Simulation summary

According to DFT (r2SCAN), a Zn atom (neighbours O at 1.88, 1.92, 2.10 and 2.11 Å; nearest metal Zn at 2.76 Å; 2.46 Å from the defect) at interstitial H (charge +1; as a hydroxyl; nearest metals Zn at 2.4 Å, Zn at 2.5 Å, Zn at 2.6 Å, Ga at 2.9 Å and Zn at 3.2 Å) in amorphous In-Ga-Zn oxide (In:Ga:Zn = 2:1:3) (remark: such values missed their lab check; a learned potential made the glass; includes a lasting rearrangement of the glass) has a ⁶⁷Zn quadrupole coupling constant (C_Q) of -33.3 MHz and a η (EFG) of 0.55.